Calculated properties

We ran r2SCAN on TaNiH3 (Cmcm) and found that its mass density is 11.43 g cm⁻³, its cohesive energy (E_coh) is 4.04 eV/atom and its total density of states (TDOS) at E_F is 0.246 per eV per atom. We ran r2SCAN on Sc2InH2 (I4/mmm) and found that its mass density is 4.86 g cm⁻³, its decomposition energy (negative if stable) is -29 meV/atom, its cohesive energy (E_coh) is 3.72 eV/atom and its total density of states (TDOS) at E_F is 0.28 per eV per atom.